Formula & Space group & Method & Remark & ΔE$_{mix}$ vs. R$\bar{3}$m TaSe$_2$ and R$\bar{3}$m TaS$_2$ [meV per atom] \\
\hline
Ta4Se5S3 & Cm & DFT (LDA) & doubtful: it includes the strain energy of another functional's geometry & -0.461 \\